Simulation summary

formula; symmetry; case; theory; remark; principal ²⁷Al hyperfine value (smallest in size) [MHz]; principal ²⁷Al hyperfine value (middle in size) [MHz]; principal ²⁷Al hyperfine value (largest in size) [MHz]
α-Al2O3; R-3c; Y on Al's site next to interstitial O, charge -1, spin 1/2, about C1 symmetry, nucleus: Al with 6 O at 1.84 to 2.04 Å, 1.9 Å from the atom with the most spin; HSE06; "this charge is never the stable one; the isotropic part lacks core polarization"; -10.3; -12.3; -12.8
wurtzite AlN; -; S_N–Ti_Al, charge 0, spin 1, about C3v symmetry, nucleus: Al with 4 N at 1.86 to 1.94 Å, 2.72 Å from the atom with the most spin, mean of 3 alike; HSE06; the isotropic part lacks core polarization; 1.02; 1.20; 3.04